Computed values

When CrCo2F6 [P42/mnm] is calculated with PBE+U, the calculated energy band gap is 1.37 eV.
When PtCs2Po2 [Cmc21] is calculated with r²SCAN+rVV10, the calculated energy band gap is 0.86 eV.
When CsHgBrCl2 [I4/mcm] is calculated with r²SCAN+rVV10, the calculated energy band gap is 0.71 eV.
When BaRaBr4 [P4/mmm] is calculated with HSE, the calculated energy band gap is 5.62 eV.
When VNbLaSrO6 [Pc] is calculated with HSE, the calculated energy band gap is 1.82 eV.
When rock-salt SrO [Fm-3m] is calculated with HSE, the calculated energy band gap is 4.79 eV. Experiment gives it a band gap of 5.77 eV.
When Rb2MnF4 [I4/mmm] is calculated with r²SCAN+rVV10, the calculated energy band gap is 3.09 eV.
When Ag2TeCl6 [P-31m] is calculated with DD-RSH-CAM with spin-orbit coupling, the calculated energy band gap is 2.70 eV.
We ran r²SCAN on LiCsSO4 [F-43m] and found that its calculated energy band gap is 6.01 eV.
When OsRuP8 [P21] is calculated with HSE, the calculated energy band gap is 1.99 eV.
When Ni2LiSi2 [P-3m1] is calculated with r²SCAN, the calculated energy band gap is 0.00 eV.
When Ba4NI4Br [I222] is calculated with HSE, the calculated energy band gap is 2.86 eV.